First-principles data

formula; space group; system; functional; remark; result
amorphous TiO₂ surface bearing 4.1 OH groups per nm²; -; "reaction C6H11O* + H2O → C6H12O + OH* at a full inhibitor layer of 3-hexyne (bound by hexyne + H* → C6H11*; 2.7 per nm²), 1.46 nm² cell"; r²SCAN+rVV10; "this method missed its lab check on layers' densities and losses; one patch of a glass that a learned potential made"; "activation energy from the adsorbed state 0.91 eV; transition-state energy relative to the separated reactants 0.02 eV; ΔE_rxn (separated reactants → adsorbed products) -0.22 eV; ΔE_rxn (separated reactants → separated products) 0.43 eV; energy cost of desorbing the volatile by-product 0.65 eV"
NiSi; No. 62; Hf-for-Ni substitution; r²SCAN + defect scattering theory; not checked against measurements; "orientationally averaged specific residual resistivity (dilute limit) 43.3 μΩ cm per at.%; dilute-limit defect resistivity per at.% for current along a 34.3 μΩ cm per at.%; dρ_0,b/dc (c → 0) 48.3 μΩ cm per at.%; Δρ_0,c per at.% in the dilute limit 47.2 μΩ cm per at.%"
amorphous phase of In-Ga-Zn-O with 1:2:1 cation stoichiometry; -; "O atom (bonded to 1 In and 3 Zn; 3.43 Å from the defect) at an O vacancy (charge +2; the missing O was bonded to 2 Ga and 1 Zn; nearest metals Zn at 2.2 Å, Ga at 2.3 Å, Ga at 2.3 Å, Ga at 3.0 Å and Ga at 3.2 Å)"; LAK on r²SCAN geometries; "such values missed their lab check; a learned potential made the glass"; ¹⁷O NMR quadrupolar coupling parameter C_Q 1.25 MHz
pair of neutral Ar and Ca atoms in vacuum; -; lowest electronic state found, relative to the separate atoms; scalar-relativistic MP2; not checked against measurements; "interaction potential at an internuclear distance of 1.8 Å 6.550 eV; interaction potential at an internuclear distance of 2 Å 3.289 eV; interaction potential at an internuclear distance of 2.2 Å 1.714 eV; interaction potential at an internuclear distance of 2.4 Å 0.963 eV; interaction potential at an internuclear distance of 2.6 Å 0.594 eV; interaction potential at an internuclear distance of 2.8 Å 0.393 eV"
Re3N; P-6m2; r2SCAN structure; HSE06 + Boltzmann transport with a constant mean free path; the same calculation in r2SCAN missed its lab check; "apparent carrier concentration from the magnitude of the mean Hall coefficient at 295 K 11.1 ×10²² cm⁻³; μ_H/λ at 295 K (mean free path λ in nm) 0.646 cm2/V·s"
Mo₃Al; No. 223; aluminum atoms randomly occupying molybdenum lattice sites, 6.2 per 100 lattice sites, or 8% of the Mo sites; r²SCAN on PBEsol geometries; -; Fermi-level DOS per atom 0.45 states/(eV atom)
amorphous InGaZnO4; -; "Ga atom (bonded to 4 O; 3.40 Å from the defect) at an O vacancy holding two H (charge 0; as two H on metals; the missing O was bonded to 2 In, 1 Ga and 1 Zn; nearest metals In at 2.1 Å, Zn at 2.2 Å, Ga at 2.3 Å, In at 2.6 Å and Zn at 3.0 Å)"; LAK on r²SCAN geometries; "such values missed their lab check; a learned potential made the glass; the sign means little, as η is near 1"; nuclear quadrupole coupling constant C_Q of ⁷¹Ga 21.9 MHz
FE Hf₀.₅Zr₀.₅O₂(111) (Pca2_1) between (111)-oriented rhodium plates with no voltage across them; -; 8 cation planes thick, ordered alloy, fcc Rh strained to fit the film, abrupt single-domain model, polarization counted from cubic fluorite; r²SCAN+rVV10; "this method missed its lab check; includes any change in the interface's bonding"; "n-type SBH difference between polarization states (away from minus toward the electrode) -0.11 eV; ferroelectric modulation of the electron barrier height after scaling to a thick film (polarisation away from minus towards the electrode) -0.11 eV; effective electrode screening length (λ_eff) -0.015 Å"
clean Si(001)-2×1 with rebonded SB steps; -; reaction Ge2H6(g) → Ge2H5* + H* (dissociative adsorption) at two neighbouring rebonded atoms at a step's foot (bare Si and bare Si), 4.73 nm² cell; RPBE//r²SCAN+rVV10; "not checked against measurements; a structure isn't fully relaxed; its electronic state is in doubt; the steps were kept buckled, though a level form with spins is lower in some methods"; ΔE_rxn from the separated reactants to the product -1.81 eV
wurtzite AlN co-doped with Ga (8.33% of cation sites) and Lu (8.33% of cation sites); -; stress-free, one quasi-random Al40Ga4Lu4N48 cell, single domain; GGA-PBEsol; the same calculation in r2SCAN+rVV10 missed its lab check; "piezoelectric charge constant d33 7.3 pm/V; piezoelectric charge constant d31 -3.0 pm/V; piezoelectric charge constant d15 -3.5 pm/V; effective piezoelectric coefficient d33,f of a clamped film along c 5.13 pm/V"
pair of neutral Br and Sn atoms in vacuum; -; lowest electronic state found, spin-unrestricted; scalar-relativistic r²SCAN; -; "N↑ − N↓ at 0.3 Å separation 3; N↑ − N↓ at 0.35 Å separation 1; N↑ − N↓ at 0.4 Å separation 1; N↑ − N↓ at 0.5 Å separation 3; N↑ − N↓ at 0.6 Å separation 1; N↑ − N↓ at 0.7 Å separation 3"
the gas-phase dissociation AlMe(OiPr)⁺ → AlMe + OiPr⁺ (rearranged); -; -; ωB97M-V//ωB97X-D3(BJ); not checked against measurements; dissociation energy (T = 0 K) 2.70 eV